DFT results

We ran GGA-PBE on a freestanding sheet of Cu2WS2Se2 (under an in-plane biaxial strain of -0.8%) (remark: doubtful) and found that its E_vac − E_CBM is 4.10 eV.